KBaSb (P4/nmm); WC; CBM effective mass 0.25 m0